DFT results

Formula  Space group  System  Functional  Remark  Result
ScHfSn  P4/nmm  (100) surface, 8.4 Å film  hybrid DFT (HSE06)  -  calculated band gap 0.00 eV
BaIrIn2  Cmcm  (001) surface, 16.1 Å film  DFT (PBEsol)  -  density of states within about 0.2 eV of the Fermi level 0.531 states/eV per atom
TiNb2Ga4  I4/mmm, tetragonal  -  DFT (r2SCAN)  -  lattice constant a 6.487 Å; lattice constant c 5.535 Å
Ta2Ti3C5  Immm, orthorhombic  (010) slab, film thickness 8.7 Å  BEEF-vdW  -  work function 4.11 eV
Ag2Cu5Al5  P3m1, trigonal  Ni atom occupying an Ag lattice site (next to 9 Ag and 3 Cu), 1 of 8 replaced  rev-vdW-DF2  doubtful: it includes the strain energy of another functional's geometry  substitution energy 0.36 eV
K3Cu3As2  R-3m, rhombohedral  neutral K vacancy defect (14-fold site), cell size N_atoms = 32  DFT (r2SCAN)  -  mean outward shift of the defect site's first shell of neighbours -0.104 Å; largest shift of a host atom 0.522 Å
KRbSn2S2O  C2/m  -  DFT (r2SCAN)  -  energy of formation -1.10 eV/atom
BaCuBi  I41md, tetragonal  (110) slab, film thickness 5.0 Å  DFT (r2SCAN)  -  electron affinity 3.10 eV
V4N3  I4/mmm  Fe substituting for V (5-fold site), 1 in 20  DFT (LDA)  doubtful: it includes the strain energy of another functional's geometry  substitution energy 2.77 eV
Ba2Au3Ge  Pmm2, orthorhombic  neutral Ba vacancy defect (next to 8 Au and 4 Ge), supercell size: 24 atoms, reference: pure elements  DFT (r2SCAN)  -  defect formation energy 3.37 eV
Y8Ge5Te  I-4  Pb substituting for Ge (site 1 of 2), 1 in 10  DFT (PBEsol)  -  density of states within about 0.4 eV of the Fermi level 0.673 states/eV per atom
YCu4As2  P42/mnm  (100) surface, 7.3 Å film  DFT (r2SCAN)  -  density of states within about 0.2 eV of the Fermi level 0.353 states/eV per atom